Simulation summary

According to DFT (PBEsol), the (110) surface of TiNbSi4 [F222, #22] (8.3 Å film) has a mean distance to the nearest neighbour of 2.493 Å, a distance between the film's outermost nuclei of 7.423 Å and a shortest distance between two atoms of 2.425 Å.
According to hybrid DFT (HSE06), the (11-20) surface of BAlP2 [R3m, #160] (5.3 Å film) has a calculated smallest direct gap of 1.427 eV.
At the HSE06@PBE level, the (11-20) surface of CuPt-ordered GaP0.5As0.5 [R3m, #160] (5.9 Å film) shows a calculated smallest direct gap of 1.146 eV. When GaP0.5As0.5 (alloy, F-43m) is measured, the smallest direct gap is 2.04 eV (polycrystal, 1e+17 carriers per cm³, 300 K, electroreflectance).
According to DFT (PBE), AlB2P3 [P3m1, #156] has a calculated widest gap near the Fermi level of 0.228 eV and a calculated gap between filled and empty levels of 0.228 eV.